{"compound": "(0001)-oriented NiSnSb surface", "space_group": "R3̄m", "system": "slab thickness = 21.1 Å", "method": "PBEsol+DMFT", "largest lasting moment of a d shell in the paramagnet [μB]": 0.085, "largest instantaneous moment of a d shell [μB]": 0.971, "mass enhancement of the quasiparticles": 1.156}
{"compound": "VW₂B₂", "space_group": "P4/mbm", "system": "C dopant on a B site, 1-in-12 replacement", "method": "PBEsol+DMFT", "largest lasting moment of a d shell in the paramagnet [μB]": 0.155, "largest instantaneous moment of a d shell [μB]": 1.734}
{"compound": "HfCrAl6", "space_group": "P4/mmm", "system": "Ni substituting for Cr, 1 in 4", "method": "PBEsol+DMFT", "largest lasting moment of a d shell in the paramagnet [μB]": 2.140, "largest instantaneous moment of a d shell [μB]": 2.760}
{"compound": "CoNi3Cu2Al6", "space_group": "P4mm", "method": "PBEsol+DMFT", "largest lasting moment of a d shell in the paramagnet [μB]": 0.291, "largest instantaneous moment of a d shell [μB]": 1.332}
{"compound": "Y2V2O7", "space_group": "C2/m", "method": "PBEsol+DMFT", "largest lasting moment of a d shell in the paramagnet [μB]": 0.827, "largest instantaneous moment of a d shell [μB]": 1.601}
{"compound": "B2 RhAl", "space_group": "Pm3̄m", "method": "PBEsol+DMFT", "largest lasting moment of a d shell in the paramagnet [μB]": 0.038, "largest instantaneous moment of a d shell [μB]": 1.120}
{"compound": "Ni₇Si", "space_group": "Fm3̄m", "method": "PBEsol+DMFT", "largest lasting moment of a d shell in the paramagnet [μB]": 0.265, "largest instantaneous moment of a d shell [μB]": 1.045}
{"compound": "scheelite-type KRuO₄", "method": "PBEsol+DMFT", "largest lasting moment of a d shell in the paramagnet [μB]": 0.539, "largest instantaneous moment of a d shell [μB]": 1.718}
{"compound": "(100)-oriented Co₃Ni₈ surface", "space_group": "C2/m", "system": "slab thickness = 3.8 Å", "method": "PBEsol+DMFT", "largest lasting moment of a d shell in the paramagnet [μB]": 1.517, "largest instantaneous moment of a d shell [μB]": 1.829}
{"compound": "Rb₂MgMnF₆", "space_group": "P4/mmm", "system": "Ag dopant on a Mg site, 1-in-4 replacement", "method": "PBEsol+DMFT", "remark": "not the ground state", "largest lasting moment of a d shell in the paramagnet [μB]": 4.891, "largest instantaneous moment of a d shell [μB]": 4.901}
{"compound": "(100)-oriented CoPdNi surface", "space_group": "C2/m", "system": "slab thickness = 10.6 Å", "method": "PBEsol+DMFT", "largest lasting moment of a d shell in the paramagnet [μB]": 1.611, "largest instantaneous moment of a d shell [μB]": 1.879, "mass enhancement of the quasiparticles": 4.750}
{"compound": "SrNiTeO₆", "space_group": "P312", "method": "PBEsol+DMFT", "largest lasting moment of a d shell in the paramagnet [μB]": 0.034, "largest instantaneous moment of a d shell [μB]": 1.175}